First-principles data

Hafnium on the aluminum site (HfAl) in B3 AlSb was studied in r2SCAN+rVV10, where its d_min(Hf–Sb), q = 0 equals 2.76 Å, its displacement of Hf from the lattice site in charge state 0 equals 0.09 Å, its d_min(Hf–Al), q = -1 equals 2.85 Å and its displacement of Hf from the lattice site in charge state -1 equals 2.44 Å. Within DD-RSH-CAM, hafnium on the indium site (HfIn) in zinc-blende InSb [No. 216] is found to have a d_min(Hf–Sb), q = +1 of 2.82 Å and a displacement of Hf from the lattice site in charge state +1 of 0.11 Å.